When a Cl atom (bonded to 2 Hf of the surface) of reacted GeCl4 (split into Cl3Ge (on Hf and O) and Cl (on Hf)) on bare m-HfO2(-111) surface (areal coverage of 0.76 per square nanometer) is calculated with r²SCAN ΔSCF on r²SCAN+rVV10 geometries (remark: its lab check passed, but had no case like this; other products may be lower), the core-level Cl 2p3/2 binding energy (from the vacuum level of the adsorbate-free surface, calibrated to one measured line) is 203.51 eV.
When the etch step (*O)SiF3 + CF3(g) → *O• + SiF3(CF3)(g) (CF3• breaking the last Si-O back bond, from the Si side; once the site has reacted with 2 HF) on α-cristobalite SiO2(101) surface with a coverage of 4.9 F/nm² (lateral cell size: 1.63 nm²) is calculated with HSE06-D3(BJ)//r²SCAN+rVV10, the theoretical gap of the thin slab with its surface states (before the step) is 8.10 eV, the highest occupied level of the slab (before the step, relative to vacuum) is -10.12 eV, the lowest unoccupied level of the slab (before the step, relative to vacuum) is -2.02 eV, the theoretical gap of the thin slab with its surface states (at the transition state) is 1.40 eV, the theoretical gap of the thin slab with its surface states (after the step, with any gaseous product gone) is 3.16 eV and the highest occupied level of the slab (after the step, with any gaseous product gone, relative to vacuum) is -9.98 eV.